Within HSE06, In3AlO6 (space group P-6m2) is found to have a calculated lowest direct band-gap energy E$_{dir}$ of 3.242 eV.
Within GGA-PBEsol, AlAgZr (space group I4mm) (remark: without LO-TO splitting) is found to have a highest-frequency Γ mode without LO–TO splitting of 280 cm⁻¹.
In$_{2}$Au (space group Fm$\bar{3}$m) (+1.5% strain along [110], no Poisson relaxation) was studied in CHGNet 0.3.0 (machine-learned potential) (remark: without LO-TO splitting), where its highest-frequency Γ mode without LO–TO splitting equals 62 cm⁻¹.
Within GGA-PBEsol, ScLiSe$_{2}$ (space group R$\bar{3}$m) is found to have a bulk modulus B of 50 GPa.